When a V_O–H complex near the m-HfO2(001)/a-SiO2 interface (distance to interface 1 = 0.7 Å, in m-HfO2) is calculated with r2SCAN (remark: one site in one model; the defect moves or rebonds away from this site; the passivant doesn't stay bonded at the defect; includes a wider rearrangement of the stack; its depth differs with its charge; not checked against measurements), the binding energy (positive if bound) relative to a free H atom (Fermi level at the VBM of monoclinic HfO2) is 4.64 eV and the binding energy (positive if bound) relative to a free H atom (Fermi level at mid-gap of monoclinic HfO2) is 2.34 eV.
We ran HISS on La on Si's site with added H near the interface of nitrided SiO2 on the polar faces of 4H-SiC (interface 1, nitrided SiO2 against the Si face ((0001)) of 4H-SiC, 2.9 Å into the 4H-SiC) (remark: one site in one model; not checked against measurements) and found that its binding energy (positive if bound) relative to a free H atom (charge +1 before and after) is 2.38 eV, its binding energy (positive if bound) relative to a free H atom (charge 0 before and after) is 2.15 eV, its binding energy (positive if bound) relative to a free H atom (charge -1 before and after) is 0.79 eV, its binding energy (positive if bound) relative to a free H atom (Fermi level at mid-gap of 4H-SiC) is 1.62 eV and its binding energy (positive if bound) relative to a free H atom (Fermi level at the CBM of 4H-SiC) is 0.79 eV.